Crystal & Symmetry & Case & Method & Remark & Result \\
\hline
SrMg2Ag2Sn2 & No. 166 & neutral Mg antisite on the Sr site, 28 atoms per supercell, pure elements as reference & optB88-vdW & doubtful: it includes the strain energy of another functional's geometry & ΔEf 2.1 eV \\
CoCu & R-3m & - & LDA & - & magnetic moment per atom 0.8 μB per atom \\